| Crystal | System | Method | Remark | Result |
|---|---|---|---|---|
| H transfer from Mo(acac)2* to the Mo(321) surface to give Mo(CH$_3$C(O)CHC(CH$_2$)O)(acac)* + H* | acac: acetylacetonate | r2SCAN+rVV10//rev-vdW-DF2 | the same calculation in rev-vdW-DF2 missed its lab check; the top lies below the separated reactants or products | E$_a$ from the adsorbed reactant -0.10 eV |
| CH$_3$C(CH$_2$)NCCH$_2$ adsorbed on the Si-terminated NiSi$_2$(111) surface | - | RPBE//rev-vdW-DF2 | the same calculation in rev-vdW-DF2 missed its lab check | energy of adsorption (negative = exothermic) -1.18 eV; formation energy referenced to gas-phase CH$_4$, NH$_3$ and H$_2$ 6.87 eV |